Q: What does optB88-vdW on rev-vdW-DF2 geometries give for an ordered monolayer of the thiol C11H24S (R-SH → RS* + ½ H2, R = undecyl) on unmodified nickel (111) (3.85 molecules per nm², 1 per cell) (remark: not checked against measurements; uncertain by about 0.2 μB)?
A: The change in the ferromagnetic slab's spin magnetic moment on monolayer formation is -0.4 μB per molecule.